Simulation summary

RPA, on RPBE's structures predicts that the (02-21) facet of Hf2V3Co intermetallic in No. 166 has an adsorption energy of CO in the RPA of -3.79 eV.